compound & space group & case & functional & remark & result \\
\hline
NbKO$_{2}$S & P4mm & - & MACE-MPA-0 (machine-learned potential) & - & elastic constant C44 26.00 GPa; Poisson's ratio (Hill average) 0.287; longitudinal speed of sound in a polycrystal 5.629 km/s; transverse speed of sound in a polycrystal 3.076 km/s; elastic Debye temperature 379.2 K \\
ZnCoO$_{2}$ & Cm & - & rigid-ion Morse (force field) & - & elastic Debye temperature 378.9 K \\
Mg5Zn2O7 & I4/mmm & -2.4% uniaxial strain along [001] & GGA-PBE & - & volume 9.7 Å³/atom \\
MnKP$_{2}$S$_{7}$ & C2 & - & PET-OMat-S (machine-learned potential) & without LO-TO splitting & highest zone-center phonon 568 cm-1 \\
CuBiSrSe$_{3}$ & Cmcm & - & PBE+D3(BJ) & doubtful & hole mass (harmonic mean over directions) 1.166 m_e \\
Al$_{4}$B$_{2}$N$_{3}$Sb$_{3}$ & P3m1 & - & rev-vdW-DF2 & - & density 4.678 g/cm³; mean distance to the nearest neighbour 2.120 Å; lattice constant a 3.109 Å; lattice constant c 22.77 Å; mean distance from the Sb site to its first shell of neighbours 2.469 Å \\
YLa$_{5}$O$_{9}$ & P3m1 & under +6.75% shear between [0001] and [1-100] & GGA-PBE & doubtful & hole mass (harmonic mean over directions) 4.119 m_e \\
BiCd$_{3}$PAs$_{2}$ & P-6m2 & - & r2SCAN+D3(BJ) & doubtful & density of states within about 0.2 eV of the Fermi level 0.136 states/eV per atom \\
orthorhombic perovskite MnCaO$_{3}$ & - & ISPIN = 1 & r²SCAN & - & energy relative to the ferromagnetic start 1903 meV per Mn atom \\
SnMnCl$_{6}$ & R3 & biaxially strained by +2% in the (0001) plane & HSE & - & largest spin moment on one atom 4.554 μB \\
SnGeO4 & - & sheet & GGA-PBE & - & mean in-plane Young's modulus of the sheet 132.1 N/m \\
Ta3NbN4O4 & Cm & - & WC & doubtful & hole mass (harmonic mean over directions) 1.174 m_e \\